{"formula": "BaPdPtZn intermetallic", "sg": "R3m", "xc": "r2SCAN", "mean Bader charge (Ba) [e]": 1.28, "mean Bader charge (Pd) [e]": -0.56, "mean Bader charge (Pt) [e]": -1.02, "mean Bader charge (Zn) [e]": 0.30}
{"formula": "CuTcCl6", "sg": "C2/m", "xc": "r2SCAN+U+rVV10", "mean spins with what they induce (Cu) [μB]": 1, "mean spins with what they induce (Tc) [μB]": 3}
{"formula": "BaNiCuZn", "sg": "R3m", "xc": "r2SCAN", "width of hyperbolic range [eV]": 0.00, "mean interband ε2 from 800 to 2500 nm": 28}
{"formula": "Sc2BiAs", "sg": "P63/mmc", "xc": "r2SCAN", "mean Bader charge (Sc) [e]": 1.60, "mean Bader charge (Bi) [e]": -1.42, "mean Bader charge (As) [e]": -1.79}
{"formula": "Sm2CF2", "sg": "P-3m1", "xc": "r2SCAN", "remark": "4f levels left out", "density [g/cm³]": 7.31}
{"formula": "Ru2NbIn", "sg": "Fm-3m", "xc": "r2SCAN", "absorption of a small sphere in water (400 to 700 nm) [μm²/μm³]": 4.6, "absorption of a small sphere in water (700 to 1350 nm) [μm²/μm³]": 1.6}
{"formula": "ordered Rb0.5K0.25Na0.25Br", "sg": "P2/m", "xc": "r2SCAN+rVV10", "formation energy [eV per atom]": -1.91}
{"formula": "YScAl2 intermetallic", "sg": "Fm-3m", "xc": "r2SCAN", "states at the Fermi level [per eV per atom]": 0.32}